Simulation summary

wurtzite gallium(III) nitride [P6₃mc, hexagonal], biaxial ε∥ = +3%, (112̄0) plane by PET-MAD-S 1.6 (machine-learned potential) -> energy relative to the unstrained cell 24.38 meV/atom, mean in-plane stress, positive in tension 11.11 GPa
Cd3ZnSeTe3 [R3m], -0.75% biaxial strain in the (10-10) plane by Stillinger-Weber (force field) -> energy relative to the unstrained cell 0.974 meV/atom, mean in-plane stress, positive in tension -0.672 GPa